First-principles data

Formula & Space group & Case & Method & Remark & Result \\
\hline
Sc2PSe & Pmmn & on the lattice of Sc2AsSe & r2SCAN meta-GGA & - & density of states within about 0.2 eV of the Fermi level 0.361 states/eV per atom; shear modulus (Hill average) 56.89 GPa; Young's modulus (Hill average) 136.9 GPa; Poisson's ratio (Hill average) 0.203; longitudinal speed of sound in a polycrystal 6.142 km/s; transverse speed of sound in a polycrystal 3.750 km/s \\
SrMgPt4Sn2 & R-3m & - & optB88-vdW & - & density of states within about 0.2 eV of the Fermi level 0.353 states/eV per atom \\
FeCo4Sn5 & P4/mmm & on the lattice of FeCo4Al5 & DFT (PBEsol) & - & density of states within about 0.2 eV of the Fermi level 0.711 states/eV per atom \\
Zr4WMn5 & P4/mmm & - & WC & - & density of states within about 0.2 eV of the Fermi level 0.878 states/eV per atom; spin polarisation near the Fermi level -37.47 %; largest spin moment on one atom 0.891 μB \\
PdAuAgIn & F-43m & - & LAK & - & density of states within about 0.2 eV of the Fermi level 0.305 states/eV per atom; mean Fermi velocity 12.26 10⁵ m/s \\
Y2Pd6Al & C2/m & - & DFT-LDA & - & density of states within about 0.2 eV of the Fermi level 0.340 states/eV per atom \\
Mg4AuCu2Al & C2/m & - & DFT-LDA & - & density of states within about 0.2 eV of the Fermi level 0.287 states/eV per atom \\
Fe2CoPt2Ni3 & Pmmm & - & DFT (PBEsol) & - & density of states within about 0.2 eV of the Fermi level 0.679 states/eV per atom; spin polarisation near the Fermi level -44.35 %; largest spin moment on one atom 2.917 μB \\
SrCrO2 & P4/mmm & on the lattice of SrCuO2 & DFT-LDA & - & density of states within about 0.2 eV of the Fermi level 0.888 states/eV per atom; mean Fermi velocity 2.066 10⁵ m/s; spin polarisation near the Fermi level 52.03 %; largest spin moment on one atom 2.236 μB \\
ScTiRu & P-62m & - & r2SCAN+rVV10 & - & density of states within about 0.2 eV of the Fermi level 1.109 states/eV per atom \\
Mn3CoIn4 & P4/mmm & on the lattice of Mn3CoSn4 & DFT (PBEsol) & doubtful & density of states within about 0.2 eV of the Fermi level 0.721 states/eV per atom; spin polarisation near the Fermi level -35.45 %; largest spin moment on one atom 3.199 μB; magnetocrystalline anisotropy (positive for an easy axis) 0.130 meV/atom; magnetocrystalline anisotropy per volume (positive for an easy axis) 1.243 MJ/m³; orbital moment of the most magnetic element 0.024 μB \\
Mg6Ni2Ag & P-3m1 & on the lattice of Mg6Ir2Ag & SCAN+rVV10 & - & density of states within about 0.2 eV of the Fermi level 0.433 states/eV per atom \\
Ce4IrSeS2 & P2/m & - & DFT (PBEsol) & - & density of states within about 0.2 eV of the Fermi level 3.069 states/eV per atom; spin polarisation near the Fermi level 51.26 %; largest spin moment on one atom 0.487 μB \\
ZrSnSe2Te2 & P-3m1 & +1.5% biaxial strain in the (0001) plane & r2SCAN+rVV10 & - & density of states within about 0.2 eV of the Fermi level 0.223 states/eV per atom \\
Cu3AgIn5 & I-4m2 & +3% shear strain between [001] and [100] & r2SCAN meta-GGA & - & density of states within about 0.2 eV of the Fermi level 0.308 states/eV per atom; energy relative to the unstrained cell 1.502 meV/atom; shear stress 0.784 GPa \\
Hf3Mn2Ag & P4/mmm & - & HSEsol & - & density of states within about 0.2 eV of the Fermi level 0.372 states/eV per atom \\
SrPdCu4 & P-6m2 & - & GAM & - & density of states within about 0.2 eV of the Fermi level 0.312 states/eV per atom \\
FeAlGe & I4mm & - & WC & - & density of states within about 0.2 eV of the Fermi level 0.280 states/eV per atom; mean Fermi velocity 4.225 10⁵ m/s; spin polarisation near the Fermi level 54.54 %; largest spin moment on one atom 1.066 μB \\
Ga5N4P & I-4m2 & -0.5% biaxial strain in the (001) plane & r2SCAN meta-GGA & - & density of states within about 0.2 eV of the Fermi level 0.036 states/eV per atom; energy relative to the unstrained cell 0.498 meV/atom; mean in-plane stress, positive in tension -1.156 GPa \\
CsHgBr3 & Pm-3m & - & optB86b-vdW & - & density of states within about 0.2 eV of the Fermi level 0.186 states/eV per atom \\
TiIr2Ge & Fm-3m & on the lattice of FeIr2Ge & optB88-vdW+SOC & - & density of states within about 0.2 eV of the Fermi level 1.310 states/eV per atom \\
TiTaMo2O6 & R3 & - & DFT-LDA & - & density of states within about 0.2 eV of the Fermi level 0.724 states/eV per atom \\
Ca3Y & Cmmm & at 2 GPa & WC & - & density of states within about 0.2 eV of the Fermi level 1.736 states/eV per atom; mean Fermi velocity 1.447 10⁵ m/s \\
NiMgAs & F-43m & - & r2SCAN meta-GGA & - & density of states within about 0.2 eV of the Fermi level 0.518 states/eV per atom; mean Fermi velocity 5.848 10⁵ m/s; shear modulus (Hill average) 43.01 GPa; Young's modulus (Hill average) 113.4 GPa; elastic constant C11 160.2 GPa; elastic constant C12 76.10 GPa \\